Simulation summary

Crystal & Method & Result \\
\hline
rhenium(10$\bar{1}$0) (P6$_{3}$/mmc)/magnesium aluminate (100) (Fd$\bar{3}$m) interface, fit 3 & r²SCAN+rVV10 & minimum atom–atom distance between film and substrate 1.92 Å \\
TiGa$_{3}$(101) (I4/mmm)/lanthanum oxyfluoride (101) (P4/nmm) interface & r²SCAN+rVV10 & minimum atom–atom distance between film and substrate 1.85 Å; dipole-induced potential shift at the interface 1.36 eV \\